DFT results

GGA-PBEsol run on orthorhombic LaVO3 (remark: not the ground state) finished: cell parameter a = 5.496 angstrom, unit-cell edge length b = 7.771 angstrom, c = 5.489 angstrom; vs observed: a = 7.842 Å (perovskite, doubled cubic or pseudocubic cell, 8 ABX3 formulas, on the paper's own axes)
MGGAC run on Nb2VAu (P4/mmm), (110) surface, 4.6 Å film finished: WF = 4.31 eV